Calculated properties

Compound & Space group & System & Method & Remark & Result \\
\hline
unmodified GaN (10-10) surface & - & ordered monolayer of the carboxylic acid C7H5F9O2 (R-COOH → RCOO* + H*, R = 1H,1H,2H,2H-perfluorohexyl, H* on a surface anion), 2.03 molecules per nm², 1 per cell & rev-vdW-DF2 & this kind of calculation missed its lab check; such changes were mostly too negative & Φ$_{coated}$ − Φ$_{uncoated}$ (step in E$_{vac}$ at zero band bending) -0.08 eV \\
MoC & P-6m2 & molybdenum-site germanium, rich limits set by the pure elements or spontaneous vacancies, ignoring other compounds & optB86b-vdW on r2SCAN geometries & not checked against measurements & dissolution energy of Ge from bulk Ge (Mo-rich) 5.03 eV; dissolution energy of Ge from bulk Ge (C-rich) 4.58 eV \\
c-Si & - & complex of a substitutional selenium dopant and a substitutional antimony dopant, charge 0, spin 1/2, about C3v symmetry, nucleus: Si with 3 Si at 2.33 to 2.34 Å and 1 Se at 2.42 Å, with the most spin, mean of 3 alike & PBEsol on HSE06 geometries & probably depends on the cell's size & ∫(ρ↑ − ρ↓) dV over the atom's Voronoi cell 0.078 electrons \\
a single Zr adatom at a close-packed step of Ta(110) & - & - & transition-state theory on r2SCAN+rVV10 with PBEsol's prefactor & this method missed its lab check on barriers; the slab's magnetism may be an artefact & terrace hopping rate per path at 25 °C 1.3e+09 s⁻¹; terrace hopping rate per path at 100 °C 5.6e+09 s⁻¹; terrace hopping rate per path at 250 °C 2.9e+10 s⁻¹; terrace hopping rate per path at 400 °C 7.1e+10 s⁻¹ \\
HfCp(NH)Cl3 adsorbed on Hf/N-terminated HfN(100) & - & - & rev-vdW-DF2 & this method missed its lab check & formation energy relative to Hf(s), CH$_4$(g), HCl(g), NH$_3$(g) and H$_2$(g) -4.59 eV \\
amorphous Ga-Zn oxide (Ga:Zn = 5:1) & - & O atom (bonded to 1 Ga and 3 Zn; 3.99 Å from the defect) at interstitial H (charge -1; as a hydroxyl; nearest metals Ga at 2.3 Å, Ga at 2.4 Å, Ga at 2.6 Å, Ga at 2.7 Å and Zn at 3.1 Å) & r²SCAN & not checked against measurements; a learned potential made the glass; metals trap two of the electrons; without the cell's charged background, about 0.2 eV higher per unit of positive charge; with the core hole its sign may differ & initial-state O 1s binding energy relative to the average for oxygen in the defect-free film -0.27 eV; initial-state O 1s core-level binding energy shift relative to the same atom in the defect-free structure 0.28 eV \\
gas-phase oxidative addition of SiH$_2$Cl$_2$ to RuH$_2$(PF$_3$)$_3$ to form RuH$_2$(SiH$_2$Cl)Cl(PF$_3$)$_3$ & - & - & transition-state theory with Eckart tunneling on PW6B95-D3(BJ)//ωB97X-D3(BJ) & the same calculation in ωB97M-V missed its lab check on rates; overstated, as the saddle lies below the reactants; may be far slower at low pressure & log10 of the high-pressure-limit rate constant (cm³ molecule⁻¹ s⁻¹) at 100 °C -12.8; log10 of the high-pressure-limit rate constant (cm³ molecule⁻¹ s⁻¹) at 200 °C -13.6; log10 of the high-pressure-limit rate constant (cm³ molecule⁻¹ s⁻¹) at 300 °C -14.1; log10 of the high-pressure-limit rate constant (cm³ molecule⁻¹ s⁻¹) at 400 °C -14.4 \\
the reaction Mo(CO)5* → Mo(CO)4* + CO* on Si-terminated Mo5Si3(110) & - & - & harmonic transition-state theory on rev-vdW-DF2 & this method missed its lab check on barriers; a ligand is bound by another atom than usual & log10 of the forward rate coefficient in s⁻¹ at 200 °C 5.0; log10 of the forward rate coefficient in s⁻¹ at 300 °C 6.4; log10 of the forward rate coefficient in s⁻¹ at 400 °C 7.4 \\
C on O's site with added H near the interface of amorphous HfO2 on amorphous InGa3Zn2O8 & - & 1.9 Å into the amorphous InGa3Zn2O8 from interface 1 & HSE06 & one site in one model; one charge is only metastable; the passivant doesn't stay bonded at the defect; includes a wider rearrangement of the stack; its depth differs with its charge; this method missed its lab check & (+5/+4) charge transition level above the VBM of amorphous InGa$_3$Zn$_2$O$_8$ 4.93 eV \\
In-Ga-Zn oxide (amorphous, 10:1:1 metal atomic ratio) & - & O atom (bonded to 3 In and 1 Ga; 3.81 Å from the defect) at interstitial H (charge -1; as H on metal; nearest metals In at 1.9 Å, In at 2.1 Å, Ga at 2.3 Å, Ga at 2.6 Å and In at 2.8 Å) & r²SCAN & such values missed their lab check; a learned potential made the glass; usually not the lowest form at this charge & ¹⁷O quadrupole coupling C_Q (eQV_zz/h) -2.26 MHz; asymmetry η$_Q$ of the quadrupole coupling tensor 0.44 \\
ionizing collision of an electron with a free HfCl$_3$(OAc) molecule producing HfCl$_2$(OAc) + Cl⁺ + 2e & - & - & CCSD(T)//ωB97X-D3(BJ) & not checked against measurements & thermodynamic threshold energy at 0 K 18.11 eV \\
Sb_3 cluster on the clean RuAl(110) surface & - & lowest form found, unreacted with the surface & RPBE & the same calculation in r2SCAN+rVV10 missed its lab check & energy gain per atom on clustering of isolated adatoms (positive if clustering is favorable) 0.00 eV; energy required to detach a single atom from the cluster onto the bare surface as an isolated adatom -0.04 eV; E$_{bind}$ per atom, free-atom reference (positive = stable) 3.59 eV \\
O vacancy near the o-HfO$_2$(100)/a-SiO$_2$ interface & - & 1.9 Å into the amorphous SiO2 from interface 1, total charge 0, reaction: Si-Si + H2O → Si-OH + H-Si & HSE06 & one path at one site in one model; the bonds that change differ from those named; not checked against measurements & forward energy barrier 2.28 eV; reverse energy barrier 1.80 eV; energy of reaction (final minus initial state) 0.49 eV \\
hydroxylated m-ZrO$_2$(-111) at a bridging OH coverage of 4.5 nm⁻² & - & surface O atom (bonded to H and Zr, and to Al of the adsorbate; 0.4 Å above the adsorbate-free surface's top heavy atom) beside intact adsorbed AlMe2(OiPr), coverage 0.75 per nm² & r2SCAN on r2SCAN+rVV10 geometries & a bond of the surface opens & Bader atomic charge q(O) in the electronic ground state -1.40 e; Q$_{Bader}$ of O (final state, incl. core-hole charge) -0.91 e \\
TS4 for the aqueous cleavage of the Si-N bond in the Si(NH$_2$)F$_2$-NHSiH$_3$ cluster model of silicon nitride by H$_2$F$_3$⁻ & - & 3 further explicit waters, etchant at 1 mol/L, associative path; at this point: 3 H transfers & ωB97M-V/SMD//B3LYP-D4 & - & Si–N(leaving group) Wiberg bond index 0.56; IAO-derived charge of the silicon center 1.90 e; IAO charge on the leaving N -1.08 e \\
gaseous ZnMe(dmae) & - & name: (2-dimethylaminoethoxo)(methyl)zinc & binary-encounter-Bethe (BEB) theory on G0W0 levels//ωB97X-D3(BJ) & not checked against measurements & electron energy E$_{max}$ at peak ionization cross section 84 eV \\
In-Ga-Zn oxide (amorphous, 1:2:1 metal atomic ratio) & - & Ga atom (neighbours O at 1.86, 1.87 and 1.90 Å; H at 1.57 Å; nearest metal Zn at 2.99 Å; 1.57 Å from the defect) at an O vacancy holding two H (charge +2; as one H on metal and a hydroxyl; the missing O was bonded to 2 Ga and 1 Zn; nearest metals Ga at 1.6 Å, Zn at 2.7 Å, Ga at 2.8 Å, Ga at 2.8 Å and Ga at 3.1 Å) & r²SCAN & such values missed their lab check; a learned potential made the glass & nuclear quadrupole coupling constant C_Q of ⁷¹Ga 27.8 MHz; asymmetry η$_Q$ of the quadrupole coupling tensor 0.76 \\
Al$_2$La & Fd-3m & random distribution of La on the Al sublattice, 5.9 per 100 lattice sites, or 9% of the Al sites & r2SCAN on PBEsol geometries & from only two cells & density of states at the Fermi level 0.58 states/(eV atom) \\
one Br atom on free-standing graphene with a single C vacancy whose 3 rim atoms are replaced by N & - & where it lands & r2SCAN+rVV10 & - & distance d from the membrane midplane 2.40 Å; Bader net charge Q_Br -0.23 e; m_Br within the PAW augmentation sphere 0.00 μB; shortest guest–sheet Br–C distance 2.18 Å; maximum atomic displacement in the sheet 0.60 Å; net spin magnetisation 0.00 μB \\
loss of one H atom from adsorbed C$_2$H$_5$ to the surface, forming CH$_3$CH* and H*, on Al-terminated Ni$_2$Al$_3$(10-11) & - & - & rev-vdW-DF2 & - & carbon-hydrogen distance in the activated complex (bond being broken) 1.72 Å; ν$_{imag}$ of the transition state (magnitude, slab frozen) 1145 cm^-1; net charge on the adsorbate at the saddle point (Bader partitioning) -1.51 e; ΔZPE‡ (forward) -0.17 eV \\
silicon dangling bond back-bonded to three N atoms with an H atom added, near the interface of Si$_3$N$_4$ on GaN(1-100) & - & 5.0 Å into the amorphous Si3N4 from interface 2 & HSE06 & one site in one model; a lower structure may be missing; a form with H as a separate proton is probably lower; not checked against measurements & H binding energy (positive if bound) relative to interstitial H 4.6 Å into amorphous Si$_3$N$_4$, Fermi level at the VBM of GaN -5.43 eV; binding energy of H referenced to interstitial H (4.6 Å into the amorphous Si$_3$N$_4$), Fermi energy at mid-gap of GaN, positive = bound -2.22 eV \\
missing nitrogen atom near the interface of Al$_{0.5}$Ga$_{0.5}$N coherently grown on GaN(0001) & - & 0.9 Å into the GaN from interface 2, the N face, (000-1), of GaN against Al0.5Ga0.5N, at a site bonded to 1 Al + 3 Ga & TASK & one site in one model; one charge is only metastable; the same calculation in HSE06 missed its lab check & (+2/+1) charge transition level above the VBM of GaN -0.09 eV \\
Si dangling bond (backed by two C and one N) with P substituted for the Si, near the interface of nitrided SiO$_2$ on 4H-SiC(11-20) & - & 0.7 Å into the 4H-SiC from interface 2 & HSE06 & one site in one model & net magnetic moment (spin only) in charge state -1 1 μB; minimum bond length at the P atom (P–N bond), charge state -1 1.763 Å; atomic charge of P in the intrinsic atomic orbital basis, charge state -1 0.43 e; maximum on-site spin moment from Hirshfeld partitioning, on P, charge state -1 0.39 μB \\
NH$_2$/NH-terminated β-Si$_3$N$_4$(0001) (6.0 NH$_2$/nm², 6.0 NH/nm²) & - & etch step (*N)2(*NH)SiH + HF(g) → (*N)2SiHF···*NH2 (HF adding across the Si-N back bond (to *NH)), 1.50 nm² cell & transition-state theory on HSE06-D3(BJ)//r2SCAN+rVV10 & r2SCAN+rVV10 missed its lab check on barriers; a higher saddle may lie on the way & log10 of the elementary-step rate constant in s⁻¹ from the adsorbed state at T = 25 °C -9.3; log10 of the elementary-step rate constant in s⁻¹ from the adsorbed state at T = 600 °C 5.2 \\
α-Ga$_2$O$_3$ (R-3c) with F at 4.17% of the O positions and a dopant density of 2.6 × 10²¹ /cm³ & - & periodic array of neutral dopants, at the undoped r2SCAN lattice, no spin-orbit coupling & r²SCAN & not checked against measurements & Fermi energy measured from the bottom of the conduction band for rigid filling of the undoped host bands with as many electrons 1.804 eV; electronic density of states at E$_F$ from the undoped band structure, rigidly filled with the same number of conduction electrons 3e+21 per eV per cm³ \\
hydroxylated w-ZnO(10-10), 3.0 OH_t + 3.0 OH_b + 3.0 H$_2$O per nm² & - & N atom (in C6H18HfN3; bonded to 2 C and Hf; one of 3 alike) of the adsorbed product of the step O-H* + Hf(NMe2)4 → O-Hf(NMe2)3* + HNMe2, coverage 0.75 per nm² & r2SCAN+rVV10 & the product may have lower forms & r(N-C) 1.45 Å; r(N-Hf) 2.07 Å; vertical distance above the highest heavy atom of the adsorbate-free surface 2.1 Å \\
amorphous Ga-Zn oxide (Ga:Zn = 2:1) & - & O atom (bonded to 1 Ga and 3 Zn at 1.89 to 2.06 Å), defect-free, quenched sample 3 & r²SCAN & such values missed their lab check; a learned potential made the glass & ¹⁷O quadrupole coupling C_Q (eQV_zz/h) -1.59 MHz; asymmetry η$_Q$ of the quadrupole coupling tensor 0.72 \\
TiN & Fm-3m & free-standing 1.06 nm thick (100) film, 5 atomic layers, with 5.6 N atoms/nm² adsorbed in an ordered layer on the top face & r²SCAN & the adsorbed layer is unstable against desorbing as molecules & adsorbate height h_N measured from the film's topmost atom 1.14 Å; shortest distance from adsorbed N to N 1.41 Å \\
NiF$_2$ (110) & - & reaction Ni(OCH3)* + F* + CH3OH(g) → Ni(OCH3)2* + HF(g) at a top Ni atom (originally bonded to 5 F), 1.20 nm² cell & rev-vdW-DF2//r2SCAN+rVV10 & not checked against measurements & reaction energy of ligand uptake 0.05 eV \\
amorphous Ga2O3 & - & Ga atom (bonded to 5 O at 1.84 to 2.15 Å), defect-free, quenched sample 6 & r²SCAN & such values missed their lab check; a learned potential made the glass & nuclear quadrupole coupling constant C_Q of ⁷¹Ga -20.7 MHz; asymmetry η$_Q$ of the quadrupole coupling tensor 0.56 \\
FeCl$_2$ (10-14) & - & top Fe atom (originally bonded to 5 Cl) carrying 2 NH3, 1.50 nm² cell & r2SCAN+rVV10 & - & Bader net atomic charge (NAC) of Fe 1.35 e; sum of the Bader charges of the ligands 0.18 e; Fe atom outward displacement 0.28 Å; shortest Fe–surface bond length 2.42 Å; no. of Fe-surface bonds left 4 \\
polar orthorhombic (Pca21) HfO2 with N on 3.12% of the anion sites and compensating vacancies on 1.56% of the O sites & - & (001) film at 0% biaxial strain, Hf32O61N2 cell & r2SCAN+rVV10 & - & mean Born charge of hafnium 5.16 e; mean Born charge of oxygen -2.61 e; mean Born charge of nitrogen -3.05 e \\